Ba₂CuAuO₄ [P4/mmm, no. 123] was studied in DFT-r2SCAN, where its cell volume per atom equals 16.9 Å³ per atom. Li₆CaCeO₆ [P3̄1c, no. 163] was studied in DFT-r2SCAN, where its cell volume per atom equals 11.1 Å³ per atom. Within r2SCAN+rVV10, ordered K₁.₅Li₀.₅MgCl₄ [P3̄m1, no. 164] is found to have a cell volume per atom of 26.7 Å³ per atom. Within DFT-r2SCAN, MnPd₆Bi [P4/mmm, no. 123] is found to have a cell volume per atom of 16.0 Å³ per atom. Mg₂Ag₃ [Fdd2, no. 43] was studied in DFT-r2SCAN, where its cell volume per atom equals 17.9 Å³ per atom. Ba₂Cu₃AmO₆ [P4/mmm, no. 123] was studied in r2SCAN+U, where its cell volume per atom equals 15.0 Å³ per atom. Within DFT-r2SCAN, RbBa₂Bi₂O₇ [I4mm, no. 107] is found to have a cell volume per atom of 17.2 Å³ per atom. Within DFT-r2SCAN, Mg3Pt4Ge4 [Immm] is found to have a cell volume per atom of 17.3 Å³ per atom.